First-principles data

Within r2SCAN+rVV10, Ti(NMe2)4 adsorbed on Ru(0001), with a full layer of H in fcc hollows (coverage 0.99 per nm², intact) (remark: at best metastable, as a reacted form is lower in r2SCAN+rVV10) is found to have a shortest nonbonded H···Ru distance between adsorbate H and surface Ru of 2.90 angstrom and a largest adsorption-induced change in Ti-N bond length of 0.029 angstrom.